Y4GaS3 (space group I4/mmm), (001) surface by DFT-r2SCAN → surface energy σ 0.80 J/m^2
W2ReC3 (space group P-62c), (11-20) slab by DFT-PBEsol → surface energy σ 3.73 J/m^2